We ran rev-vdW-DF2//r²SCAN+rVV10 on the reaction C6H15O3Si* + H2 → Si(nPr)(OMe)3 + H* at a full inhibitor layer of trimethoxy(propyl)silane (bound by Si(nPr)(OMe)3 → SiC6H15O3* + ½ H2; 1.9 per nm²) on clean (0001) surface of ruthenium (supercell area of 1.57 nm²) (remark: r2SCAN+rVV10 missed its lab check on layers' densities and losses; the reference surface relaxed to a lower form) and found that its reaction energy (from the separated reactants to the adsorbed products) is -0.66 eV, its reaction energy (from the separated reactants to the separated products) is 0.29 eV and its desorption energy of the gaseous product is 0.95 eV. When the etch step *MoOF + *F → MoOF2(g) (the Mo is an adatom, and takes F from the terrace) on F-covered Mo(110) (8.0 F atoms per nm² on the terrace) (cell area 1.12 nm²) is calculated with r²SCAN+rVV10 (remark: not checked against measurements), the reaction energy (to the adsorbed product in its lowest form found) is 0.47 eV. We ran ωB97M-V//r²SCAN+rVV10 on the reaction O-H* + MoO2Cl2 → O-MoO2Cl* + HCl at a full inhibitor layer of (3-aminopropyl)triethoxysilane (bound by APTES + H* → SiC7H18NO2* + C2H6O; 1.4 per nm²) on a-SiO₂ slab with 4.1 surface OH per nm² (supercell area of 1.45 nm²) (remark: not checked against measurements; one patch of a glass that a learned potential made; the separated products may be too high; the slab has a lower form) and found that its reaction energy (from the separated reactants to the separated products) is -0.20 eV. We ran r²SCAN+rVV10//rev-vdW-DF2 on the O-transfer step from adsorbed OBO to the Rh(111) surface, OBO* → BO* + O* (remark: not checked against measurements; the slab's lower magnetic state isn't used) and found that its reaction energy (each species adsorbed separately) is 0.57 eV. When the reaction BuPO3H2 → C4H10O3P* + H* (by C-H scission; BuPO3H2 = butylphosphonic acid) on bare Cu(111) (1.48 nm² cell) is calculated with r²SCAN+rVV10 (remark: not checked against measurements), the reaction energy (from the separated reactants to the adsorbed products, with the surface annealed) is -0.74 eV.